According to ωB97M-V//ωB97X-D3(BJ), the reactant complex of the gas-phase abstraction Ru(cymene)(chd) + CH3 → Ru(cyclo[CH2CHCHCHCHCH])(cymene) + CH4 (doublet; chd: 1,3-cyclohexadiene, cymene: p-cymene) (remark: not checked against measurements) has an enthalpy at 298 K relative to the separated reactants of -5.5 kJ/mol. According to r²SCAN with semicore states, an O atom (bonded to 2 In and 2 Ga at 1.97 to 2.33 Å) in a-InGaO (In:Ga = 3:1) (defect-free, quenched sample 6) (remark: such values missed their lab check; a learned potential made the glass) has a quadrupole coupling C_Q of ¹⁷O of 1.06 MHz. At the DD-r²SCAN level, Cl on C's site next to interstitial F in 4H-SiC (P63mc) (on the quasi-cubic site of C, net spin 0 μB at charge +2 and 1 μB at charge +1) shows a transition level above valence band (+2/+1) of 2.37 eV and a transition level below conduction band (+2/+1) of 1.14 eV. According to r²SCAN+rVV10, the reaction O-H* + Ti(NMe2)4 → O-Ti(NMe2)3* + HNMe2 (first ligand exchange) on Si(100)-(2×1) fully terminated by H–Si–Si–OH dimers, all oriented the same way along the row (1.18 nm² cell) has a H-N distance at the transition state (a bond that the reaction forms) of 1.52 Å, a Ti-O distance at the transition state (a bond that the reaction forms) of 2.22 Å, a O-H distance at the transition state (a bond that the reaction breaks) of 1.06 Å and a Ti-N distance at the transition state (a bond that the reaction breaks) of 2.12 Å.